Calculated properties

tetragonal gallium orthophosphate [I-4] by PBE+D3 (remark: doubtful) → hole mass (harmonic mean over directions) 4.852 m_e
CSiO4 [I41md], +2.4% uniaxial strain along [110], other dimensions held by DFT-r2SCAN → hole mass (harmonic mean over directions) 2.195 m_e, energy relative to the unstrained cell 3.004 meV/atom, uniaxial stress, positive in tension 4.962 GPa
cubic rubidium zinc fluoride, -1% equibiaxial strain in (110) by DFT-r2SCAN (remark: doubtful) → hole mass (harmonic mean over directions) 1.119 m_e
monoclinic InGaAlAs3 [Cm] by DFT-PBE → hole mass (harmonic mean over directions) 0.098 m_e
trigonal MoWSSe3 [P3m1], +3% strain applied along the [0001] axis by DFT (LDA) → hole mass (harmonic mean over directions) 1.041 m_e
rhombohedral LiCoOSe [R3m], at a pressure of 1.5 GPa by DFT-r2SCAN → hole mass (harmonic mean over directions) 3.364 m_e
rhombohedral Ga3AlO6 [R3] by DFT-PBE → hole mass (harmonic mean over directions) 1.496 m_e
Hf2Sn2SeS7 [P1], +1.5% biaxial strain in the (001) plane by GLLB-SC → hole mass (harmonic mean over directions) 0.742 m_e
tetragonal Na3V6N11 [P4bm] by r2SCAN+D3(BJ) → hole mass (harmonic mean over directions) 1.674 m_e
orthorhombic MgCd2SnO4 [Amm2], -2% strain applied along the [010] axis by r2SCAN+D3(BJ) → hole mass (harmonic mean over directions) 0.637 m_e, energy relative to the unstrained cell 1.449 meV/atom, uniaxial stress, positive in tension -1.453 GPa
rhombohedral BaSrZr2O6 [R3m], +2.25% equibiaxial strain in (0001) by DFT-PBEsol → hole mass (harmonic mean over directions) 1.324 m_e, energy relative to the unstrained cell 12.30 meV/atom, mean in-plane stress, positive in tension 6.192 GPa
monoclinic iron sulfarsenide [P21/c] by DFT-PBEsol (remark: doubtful) → hole mass (harmonic mean over directions) 1.508 m_e
cubic LaAlO3 [Pm-3m], -1% uniaxial strain along [110] by SCAN (remark: doubtful) → hole mass (harmonic mean over directions) 0.919 m_e
monoclinic Tl3AsSe2S [Cm], +1.6% strain applied along the [001] axis by DFT (LDA) (remark: doubtful: the gap is so narrow that the bands may be inverted) → hole mass (harmonic mean over directions) 0.255 m_e
orthorhombic Mg2Sb3AsO12 [Cmm2] by DFT-PBEsol → hole mass (harmonic mean over directions) 1.713 m_e, shear modulus (Hill average) 101.0 GPa, Young's modulus (Hill average) 254.5 GPa, Poisson's ratio (Hill average) 0.261, longitudinal speed of sound in a polycrystal 7.345 km/s
monoclinic silver orthovanadate [C2/c], -1.5% equibiaxial strain in (001) by DFT-r2SCAN → hole mass (harmonic mean over directions) 1.232 m_e, energy relative to the unstrained cell 1.404 meV/atom, mean in-plane stress, positive in tension -0.907 GPa